DFT results

Task: estimate the PET-OMAD-S (machine-learned potential) result for tetragonal LaRhGa$_{3}$ (I4mm, no. 107) (on the lattice of LaRhSi3).
Answer: minimum optical phonon frequency ω$_{min}$ at the Γ point (imaginary modes negative) 65.25 cm⁻¹

Q: What does DFT-PBEsol give for Hf2Mn3Fe (R-3m) (+1% uniaxial strain along [0001])?
A: The minimum optical phonon frequency ω$_{min}$ at the Γ point (imaginary modes negative) is 139.6 cm⁻¹.

Q: What does DFT-PBEsol give for tetragonal Sc$_{5}$Co$_{4}$Ni (P4/mmm, no. 123)?
A: The minimum optical phonon frequency ω$_{min}$ at the Γ point (imaginary modes negative) is 65.49 cm⁻¹.

Q: What does PET-OMAD-S (machine-learned potential) give for trigonal Ca$_{3}$Se$_{2}$Te (P-3m1, no. 164) (at 3 GPa)?
A: The minimum optical phonon frequency ω$_{min}$ at the Γ point (imaginary modes negative) is 92.27 cm⁻¹, the average κ$_{L}$ at room temperature is 9.063 W/m·K, the lattice thermal conductivity κ$_{⊥}$ (normal to c) at room temperature is 8.978 W/m·K, the lattice thermal conductivity parallel to c (300 K) is 9.231 W/m·K and the average κ$_{L}$ at room temperature (isotopically pure) is 9.508 W/m·K.

Task: estimate the DFT-HSE06 result for rhombohedral InNbO$_{3}$ (R3m, no. 160).
Answer: minimum optical phonon frequency ω$_{min}$ at the Γ point (imaginary modes negative) 90.03 cm⁻¹

Task: estimate the SOGGA result for YFe2Ga2C (P4/mmm) (+1.5% biaxial strain in the (001) plane).
Answer: minimum optical phonon frequency ω$_{min}$ at the Γ point (imaginary modes negative) 133.6 cm⁻¹

Task: estimate the DFT-PBEsol result for tetragonal CaMgS$_{2}$ (P4/mmm, no. 123).
Answer: minimum optical phonon frequency ω$_{min}$ at the Γ point (imaginary modes negative) 113.9 cm⁻¹, average ε$_{∞}$ 5.565, directionally averaged long-wavelength refractive index 2.359 and birefringence (n$_{e}$ − n$_{o}$) -0.007

Task: estimate the MACE-MPA-0 (machine-learned potential) result for tetragonal Mn$_{2}$CuGe (P4/mmm, no. 123).
Answer: minimum optical phonon frequency ω$_{min}$ at the Γ point (imaginary modes negative) 137.1 cm⁻¹

Task: estimate the DFT-PBEsol result for monoclinic PbCdSn$_{2}$Se$_{4}$ (C2/m, no. 12).
Answer: minimum optical phonon frequency ω$_{min}$ at the Γ point (imaginary modes negative) 50.95 cm⁻¹

Q: What does DFT-r2SCAN give for NaInSnF6 (P312) (+1% biaxial strain in the (0001) plane, other dimensions held)?
A: The minimum optical phonon frequency ω$_{min}$ at the Γ point (imaginary modes negative) is 49.66 cm⁻¹.

Q: What does DFT-PBEsol give for MnFe2ZnN (P4/mmm) (+2% biaxial strain in the (110) plane)?
A: The minimum optical phonon frequency ω$_{min}$ at the Γ point (imaginary modes negative) is 151.4 cm⁻¹.

Q: What does DFT-PBEsol give for cubic CaIn$_{2}$O$_{4}$ (Fd-3m, no. 227) (-2.4% biaxial strain in the (001) plane)?
A: The minimum optical phonon frequency ω$_{min}$ at the Γ point (imaginary modes negative) is 85.22 cm⁻¹.

Q: What does DFT-PBEsol give for Cu2ZnSiS2Se2 (Fmm2) (-2% biaxial strain in the (001) plane)?
A: The minimum optical phonon frequency ω$_{min}$ at the Γ point (imaginary modes negative) is 68.84 cm⁻¹.

Task: estimate the PBEsol+SOC result for trigonal ordered Ba$_{0.5}$Sr$_{0.5}$AgP (P-3m1, no. 164) (-2.4% biaxial strain in the (0001) plane).
Answer: minimum optical phonon frequency ω$_{min}$ at the Γ point (imaginary modes negative) 78.46 cm⁻¹

Task: estimate the DFT-PBEsol result for Cd4Hg2SSe5 (P3m1).
Answer: minimum optical phonon frequency ω$_{min}$ at the Γ point (imaginary modes negative) 18.56 cm⁻¹

Task: estimate the PET-OMAD-S (machine-learned potential) result for tetragonal Mg$_{4}$Cd$_{3}$O$_{7}$ (I4/mmm, no. 139).
Answer: minimum optical phonon frequency ω$_{min}$ at the Γ point (imaginary modes negative) 60.15 cm⁻¹, average κ$_{L}$ at room temperature 4.628 W/m·K, lattice thermal conductivity κ$_{⊥}$ (normal to c) at room temperature 5.467 W/m·K and average κ$_{L}$ at room temperature (isotopically pure) 4.663 W/m·K

Q: What does CHGNet 0.3.0 (machine-learned potential) give for D03 Fe$_{3}$Ge?
A: The minimum optical phonon frequency ω$_{min}$ at the Γ point (imaginary modes negative) is 71.10 cm⁻¹.

Task: estimate the DFT (LDA) result for trigonal CV$_{2}$ (P-3m1, no. 164) (+1.8% shear strain between [0001] and [1-100]).
Answer: minimum optical phonon frequency ω$_{min}$ at the Γ point (imaginary modes negative) 213.8 cm⁻¹

Q: What does AM05 give for hexagonal SrCdOTe (P6$_{3}$mc, no. 186)?
A: The minimum optical phonon frequency ω$_{min}$ at the Γ point (imaginary modes negative) is 34.55 cm⁻¹.

Q: What does PET-OMat-S (machine-learned potential) give for Ru3Si (Fm-3m)?
A: The minimum optical phonon frequency ω$_{min}$ at the Γ point (imaginary modes negative) is 138.7 cm⁻¹.

Task: estimate the DFT-PBEsol result for orthorhombic LaGe$_{5}$ (Immm, no. 71) (+0.75% biaxial strain in the (100) plane).
Answer: minimum optical phonon frequency ω$_{min}$ at the Γ point (imaginary modes negative) 79.30 cm⁻¹

Task: estimate the MACE-MPA-0 (machine-learned potential) result for L12-ordered Pt$_{3}$Ni.
Answer: minimum optical phonon frequency ω$_{min}$ at the Γ point (imaginary modes negative) 109.9 cm⁻¹

Task: estimate the PET-OMat-S (machine-learned potential) result for tetragonal GaAlNAs (P-4m2, no. 115).
Answer: minimum optical phonon frequency ω$_{min}$ at the Γ point (imaginary modes negative) 64.03 cm⁻¹

Task: estimate the optPBE-vdW result for In3BSbAs3 (Amm2).
Answer: minimum optical phonon frequency ω$_{min}$ at the Γ point (imaginary modes negative) 36.05 cm⁻¹